Computed values

LDA run on TeS (P1), -1% biaxial strain in the (001) plane finished: theoretical electronic band gap = 0.50 eV
HSE06 run on SrCu3S3O (Pm) finished: theoretical electronic band gap = 0.00 eV
GGA-PBEsol run on D019 Ti3Sn finished: theoretical electronic band gap = 0.00 eV
HSE06 run on CaCo2B2N (I4/mmm) (remark: doubtful: the cell isn't fully relaxed) finished: theoretical electronic band gap = 0.00 eV